formula & symmetry & system & method & remark & result \\
\hline
tetragonal N5 Ti4 & I4/m, no. 87 & - & N12 & - & density of states within about 0.2 eV of the Fermi energy 0.251 states/eV per atom \\
TaW6Ti & P4/mmm & - & HSE & - & density of states within about 0.2 eV of the Fermi energy 0.504 states/eV per atom; polycrystalline shear modulus in the Voigt-Reuss-Hill approximation 90.05 GPa; isotropic Young's modulus in the Voigt–Reuss–Hill (VRH) scheme 244.4 GPa; single-crystal elastic constant C11 407.7 GPa; single-crystal elastic constant C12 236.4 GPa; single-crystal elastic constant C13 211.8 GPa \\
tetragonal Ir8 Mg1 & I4/mmm, no. 139 & - & SCAN+rVV10 & - & density of states within about 0.2 eV of the Fermi energy 0.914 states/eV per atom \\
tetragonal In1 Mg1 Zr1 & P4/nmm, no. 129 & - & GGA-PBEsol & - & density of states within about 0.2 eV of the Fermi energy 0.646 states/eV per atom \\
orthorhombic As1 Cd1 Pb1 Sb1 & I212121, no. 24 & - & GGA-PBEsol & - & density of states within about 0.2 eV of the Fermi energy 0.129 states/eV per atom \\
cubic Au1 W3 & Pm-3n, no. 223 & [111] axis strained by +1.6%, remaining dimensions unchanged & HSE & doubtful & density of states within about 0.2 eV of the Fermi energy 0.622 states/eV per atom \\
rhombohedral C1 Pd3 & R-3c, no. 167 & - & GGA-PBEsol & - & density of states within about 0.2 eV of the Fermi energy 0.449 states/eV per atom \\
rhombohedral C3 Pb1 Si1 & R3m, no. 160 & cell parameters taken from GeSiC3 & rSCAN & - & density of states within about 0.2 eV of the Fermi energy 0.168 states/eV per atom \\
rhombohedral As4 Te3 & R-3m, no. 166 & under biaxial strain of +1.6% in the (0001) plane & GGA-PBEsol & - & density of states within about 0.2 eV of the Fermi energy 0.121 states/eV per atom; strain-induced change in total energy 4.068 meV/atom; direction-averaged in-plane stress σ_ip (positive for tension) 1.616 GPa \\
tetragonal Ba2 O4 Ta1 & I4/mmm, no. 139 & - & HSE12s & - & density of states within about 0.2 eV of the Fermi energy 0.252 states/eV per atom \\
CsCl-type FeSi & - & under biaxial strain of +1% in the (111) plane & r2SCAN+rVV10 & doubtful: the k-mesh, or the interpolation on it, may be too coarse & density of states within about 0.2 eV of the Fermi energy 0.271 states/eV per atom; average Fermi velocity 1.494 10⁵ m/s \\
LaRhSi2 & Cmcm & +2% uniaxial strain along [010] & GGA-PBEsol & - & density of states within about 0.2 eV of the Fermi energy 0.549 states/eV per atom; strain-induced change in total energy 3.485 meV/atom; applied uniaxial stress (σ > 0 for tension) 2.891 GPa \\
tetragonal Cu1 Pd1 Zr2 & P4/mmm, no. 123 & - & MS-PBEl & - & density of states within about 0.2 eV of the Fermi energy 1.041 states/eV per atom; average Fermi velocity 3.309 10⁵ m/s \\
orthorhombic N4 Nb1 Ta3 & Imm2, no. 44 & - & r²SCAN & - & density of states within about 0.2 eV of the Fermi energy 0.032 states/eV per atom \\
orthorhombic Ru1 W2 & Cmcm, no. 63 & - & BLYP & - & density of states within about 0.2 eV of the Fermi energy 0.833 states/eV per atom \\
trigonal Cu4 Ni1 Rh5 & P3m1, no. 156 & - & GGA-PBEsol & - & density of states within about 0.2 eV of the Fermi energy 1.358 states/eV per atom \\